Simulation summary

Within DFT (PBEsol), indium incorporated on the magnesium sublattice (In_Mg) in cubic MgPtCu4 (space group F-43m) (1 in every 4 substituted) (remark: doubtful) is found to have a substitutional energy of 0.69 eV.